Q: What does HSE06 give for the (110) surface of Hf4IrAu in P4/mmm (6.8 Å film)?
A: The density of states within about 0.2 eV of the Fermi level is 0.706 states/eV per atom.

Q: What does GGA-PBEsol give for a neutral Al-on-Zn antisite (next to 3 Al and 9 Zn) in Zn4Al3 in P63/m (28-atom cell)?
A: The density of states within about 0.4 eV of the Fermi level is 0.358 states/eV per atom.

Q: What does HSE06 give for a (110)-oriented surface of AgCu5Zn4 in P4/mmm, tetragonal (8.3 Å film)?
A: The calculated band gap is 0.0 eV.

Q: What does HSE06 give for P_S (next to 1 Cd and 3 Mg) in Mg2Cd3S3Se2 in Cm, monoclinic (1 in 9)?
A: The substitution energy is 3.2 eV.

Q: What does r2SCAN+SOC give for a (110)-oriented surface of ordered W0.5Mo0.5Ge2 in P4/mmm, tetragonal (11.7 Å film) (remark: doubtful: it includes the strain energy of another functional's geometry)?
A: The surface energy is 1.8 J/m2.

Task: estimate the r2SCAN+SOC result for Pd substituting for Au in PtAuGa2 in P-3m1 (1 in 9) (remark: doubtful: it includes the strain energy of another functional's geometry).
Answer: substitution energy -0.6 eV

Task: estimate the HSE06 result for a (100)-oriented surface of Fr4OCl2 in I4/mmm, tetragonal (5.8 Å film).
Answer: ionization potential 2.9 eV

Q: What does HSE06 give for a (001) slab of MoRu6 (about 12 Å thick ({210} on the underlying cubic axes), with Ni for the outermost Ru)?
A: The density of states within about 0.2 eV of the Fermi level is 0.709 states/eV per atom.